Calculated properties

Crystal & Case & Method & Remark & In 1s binding energy shift without final-state effects, relative to the In average in the defect-free film [eV] & Change in the atom's initial-state In 1s binding energy on introducing the defect [eV] \\
\hline
a-InGaZnO$_4$ (cooling rate 270 K/ps) & In atom (bonded to 5 O; 3.99 Å from the defect) at interstitial H (charge -1; as H on metal; nearest metals Ga at 1.6 Å, Zn at 2.3 Å, Zn at 2.5 Å, In at 3.1 Å and Ga at 3.1 Å) & r2SCAN & not checked against measurements; a learned potential made the glass; usually not the lowest form at this charge; without the cell's charged background, about 0.2 eV higher per unit of positive charge; with the core hole its sign may differ & 0.41 & 0.00 \\